Crystal, Case, Functional, Remark, "EB(Mg 2p3/2) (adsorbate-free surface E_vac = 0, calibrated to one experimental line) [eV]"
bare MgO(100), "surface Mg atom (bonded to 4 O, and to F of the adsorbate; 0.1 Å below the adsorbate-free surface's top heavy atom) beside reacted hexafluorobutadiene (split into C4F5 (on Mg and O) and F (on Mg)), coverage 0.71 per nm²", r²SCAN ΔSCF on r²SCAN+rVV10 geometries, "its lab check passed, but had no case like this; its calibration, in a metal, may not carry over; other products may be lower", 54.33